Calculated properties

| Compound | Symmetry | System | Method | Remark | Result |
|---|---|---|---|---|---|
| amorphous Y2O3 | - | one triplet O2 molecule, at one cell's lowest site, centred 2.32 Å from the nearest atom of the undisturbed glass, closest contact O to O 2.40 Å | r2SCAN on r2SCAN+rVV10 geometries | not checked against measurements; a learned potential made the glass; bonds of the glass change; the search can miss sites where the gas takes an electron or reacts; the gas is partly an ion, which semilocal DFT favours; some of the gas's spin passes to the glass | solution energy E_sol (gas-phase reference, negative = bound) 0.90 eV |
| NbAl₃ (niobium trialuminide) | I4/mmm, No. 139 | point defect Fe_Al, lowest-energy inequivalent site | DFT-r2SCAN | not checked against measurements | dissolution energy of Fe with elemental bulk Fe and Al as reference states 1.16 eV |
| TiSi₂ (titanium disilicide) | Cmcm, No. 63 | point defect Al_Ti | RPBE on r2SCAN geometries | not checked against measurements | dissolution energy of Al with elemental bulk Al and Ti as reference states 3.46 eV |
| ZrSi₂ (zirconium disilicide) | Cmcm, No. 63 | point defect Osᵢ | PBEsol on r2SCAN geometries | not checked against measurements | solution energy of Os relative to bulk Os -0.02 eV |
| V₂N (divanadium nitride) | P3̄1m, No. 162 | point defect Tiᵢ | optB86b-vdW on r2SCAN geometries | not checked against measurements; it pushes an atom of V off its site | solution energy of Ti relative to bulk Ti 4.44 eV |
| titanium aluminum nitride TiAlN₂ | I4₁/amd, No. 141 | point defect Mgᵢ, ordered phase of the alloy | DFT-r2SCAN | not checked against measurements; a lower, disordered structure isn't counted; it pushes an atom of Al off its site | solution energy of Mg relative to bulk Mg 8.56 eV |
| RuSi (ruthenium monosilicide) | Pm3̄m, No. 221 | Ar at a vacancy trap on the Si sublattice, 8 Ru and 6 Si around Ar, counting the energy to form the vacancy, Ar dissolved from its own gas, removed Si placed in a pure Si reservoir | DFT-r2SCAN | not checked against measurements | solution energy without ZPE correction 7.42 eV; dissolution energy including zero-point vibrational energy 7.47 eV |
| Mo interstitial in a-As₂Se₃ | - | charge state +5, EF at midgap, averaged over the lowest-energy site of each cell | HSE06 on r2SCAN geometries | not checked against measurements; a learned potential made the glass; the guest binds to a flaw of the glass in some cells | solution energy (atomic Mo reference) -1.50 eV |
| WSi₂ (tungsten disilicide) | I4/mmm, No. 139 | point defect Re_W | RPBE on r2SCAN geometries | not checked against measurements; may not be converged with the cell's size | dissolution energy of Re with elemental bulk Re and W as reference states 0.10 eV |
| ZrB₂ (zirconium diboride) | P6/mmm, No. 191 | point defect Os_Zr | PBEsol on r2SCAN geometries | not checked against measurements; may not be converged with the cell's size | dissolution energy of Os with elemental bulk Os and Zr as reference states 5.16 eV |
| NiSi₂ (nickel disilicide) | Fm3̄m, No. 225 | point defect Pdᵢ | RPBE on r2SCAN geometries | not checked against measurements; it pushes an atom of Ni off its site | solution energy of Pd relative to bulk Pd 1.36 eV |
| PtAl₂ (platinum dialuminide) | Fm3̄m, No. 225 | point defect Brᵢ, lowest-energy site, Br kicks out Pt and occupies its site, Br coordinated by 8 Al and 1 Pt, host Pt displaced off-lattice, Br referenced to gas-phase Br₂ | PBEsol on rescaled r2SCAN geometries | not checked against measurements; the lowest interstitial has a host atom off its site, which may take a high barrier to reach; in the undisturbed crystal it would dissolve less, bind to vacancies much more strongly and perhaps move faster | solution energy without ZPE correction 0.82 eV; energy of dissolution (r2SCAN ZPVE included) 0.83 eV |